Simulation summary

C$_4$H$_8$F$_2$O$_6$Pb$_2$S$_2$ (C2/c, no. 15); r2SCAN+rVV10; density-of-states mass of conduction electrons: 6.3 m_0; effective density of states in the conduction band at 300 K: 4e+20 cm^-3; gap to the next-higher conduction band: 0.00 eV; hole effective mass m$_h$*: 3.1 m_0; effective hole mass for density of states calculations: 4.6 m_0; VB effective density of states at 300 K: 2.5e+20 cm^-3
Y$_2$Zn$_2$Ga (C2/m, no. 12); DFT-r2SCAN; zz component of the Ga electric-field-gradient tensor in its principal axis system: 4.65 ×10²¹ V/m²; asymmetry parameter of the electric field gradient at Ga: 0.09; Ga quadrupolar coupling magnitude: 19.2 MHz; highest NQR transition frequency for Ga: 9.64 MHz
ScFe$_6$Si$_6$ (P6/mmm, no. 191); DFT-r2SCAN; optical reflectivity R at 450 nm: 44 %; optical reflectivity R at 550 nm: 50 %; optical reflectivity R at 633 nm: 50 %; optical reflectivity R at 650 nm: 50 %
BeSnAsP (Cc, no. 9); GW (G0W0 from r2SCAN); calculated bandgap: 1.58 eV
Ba$_{11}$InSb$_9$ (Iba2, no. 45); r2SCAN+rVV10; hole eff. mass (a direction): 0.23 m_0; c-axis hole mass m$_h$,c: 0.52 m_0; hole mass along the b-axis: 0.75 m_0
rock-salt ThN; DFT-r2SCAN; shear modulus: 91.5 GPa; Young's modulus of elasticity: 236 GPa; Poisson coefficient: 0.29; mass per unit volume: 11.8 g/cm^3; bulk modulus: 187 GPa; universal anisotropy: 0.18 [measured: density = 11.9 g/cm³, bulk modulus = 175 GPa (NaCl-type, synchrotron XRD)]
CrPd$_6$Au (P4/mmm, no. 123); DFT-r2SCAN (remark: metallic, and in good metals electrons carry most of the heat); B/G: 3.30; longitudinal wave speed c$_L$: 4.46 km/s; S-wave velocity V$_S$: 2.07 km/s; v$_m$: 2.33 km/s; T$_{Debye}$: 281 K; lower limit of lattice thermal conductivity: 0.78 W m-1 K-1
Cs2NpO2F4 (C2/m); r2SCAN+U; nearest-neighbour bond length d(Np–O): 1.79 Å; nearest-neighbour bond length d(Np–F): 2.19 Å; nearest-neighbour bond length d(Cs–F): 3.07 Å